Simulation summary

Within r²SCAN+rVV10, a neutral missing Hf atom (v<sub>Hf</sub>) in Hf<sub>2</sub>Fe<sub>3</sub>Sn [#194] (supercell of 36 atoms) (remark: doubtful) is found to have a total magnetization of the cell of 30 μB.
Within DFT-HSE06, a neutral missing Cu atom (v<sub>Cu</sub>) (site 3 of 3) in TiCu<sub>3</sub>O<sub>4</sub> [#10] (supercell of 32 atoms) is found to have a total magnetization of the cell of 3 μB and a highest spin moment of any atom of 0.767 μB.
Within DFT-PBEsol, a neutral Zn-on-Se antisite (site 2 of 3) in Zn2SSe [P1] (36-atom cell) (remark: doubtful: the moment doesn't fit the electron count, so bands are partly filled on this k-mesh) is found to have a total magnetization of the cell of 1.875 μB and a highest spin moment of any atom of 0.212 μB.
Within optB86b-vdW, As on the Mg site (As<sub>Mg</sub>) in MgSiO<sub>3</sub> post-perovskite [#63] (site fraction 1/6) is found to have a total magnetization of the cell of 1 μB and a highest spin moment of any atom of 0.337 μB.